Computed values

With HSE06, we obtain for BaPtGa3 (space group I4mm, no. 107) a ΔE_f of -0.70 eV atom⁻¹.
Calculations on Cd2PdPtH8 (space group C2/m, no. 12) with r2SCAN yield a ΔE_f of 0.05 eV atom⁻¹.